First-principles data

| formula | symmetry | system | theory | remark | result |
|---|---|---|---|---|---|
| K₂LiInAs₂ | No. 64 | In vacancy | r2SCAN+rVV10 with HSE06 band edges | - | unpaired electrons (charge +2) 1; unpaired electrons (charge +1) 0.00; unpaired electrons (charge -1) 0.00; unpaired electrons (charge -2) 1; unpaired electrons (charge -3) 0.00 |
| Ca₅(BO₃)₃F | No. 8 | La-for-Ca substitution, site 4b at 0.23 0.18 0.64 | r2SCAN with HSE06 band edges | further charges may be stable | unpaired electrons (charge +1) 0.00; unpaired electrons (charge 0) 1 |
| zinc sulphide | No. 156 | Li-for-Zn substitution, site 1b at 1/3 2/3 0.13 | r2SCAN with HSE06 band edges | further charges may be stable | unpaired electrons (charge 0) 1; unpaired electrons (charge -1) 0.00 |
| magnesium orthosilicate | No. 227 | Si-on-Mg antisite defect | r2SCAN with HSE06 band edges | - | unpaired electrons (charge +2) 0.00; unpaired electrons (charge 0) 0.00; unpaired electrons (charge -1) 1 |
| calcium gallate | No. 33 | Ga self-interstitial | r2SCAN with HSE06 band edges | - | unpaired electrons (charge +3) 0.00; unpaired electrons (charge +2) 1; unpaired electrons (charge +1) 0.00 |
| barium telluride | No. 194 | Sb-for-Te substitution | r2SCAN+rVV10 with HSE06 band edges | - | unpaired electrons (charge +1) 0.00; unpaired electrons (charge 0) 1; unpaired electrons (charge -1) 0.00 |
| ScVO₂(SeO₃)₂ | No. 14 | Sc self-interstitial | r2SCAN with HSE06 band edges | further charges may be stable | unpaired electrons (charge +3) 0.00; unpaired electrons (charge 0) 1 |
| Y₃ONS₂ | No. 12 | Eu-for-Y substitution, site 4i at 0.2 0 0.67 | r2SCAN with HSE06 band edges | - | unpaired electrons (charge 0) 6; unpaired electrons (charge -1) 7 |